Within PBEsol ΔSCF on r2SCAN+rVV10 geometries, a surface Sn atom (bonded to 5 O, and to O of the adsorbate; 1.5 Å below the adsorbate-free surface's top heavy atom; one of 2 alike) beside reacted hexafluoroacetylacetone (enol) (split into C5HF6O2 (on Sn) and H (on O)) on SnO$_{2}$(110) (rutile, clean surface) (θ = 0.78 nm⁻²) (remark: its lab check passed, but had no case like this; other products may be lower) is found to have a ΔBE(Sn 3d5/2) vs. the substrate peak of 0.27 eV.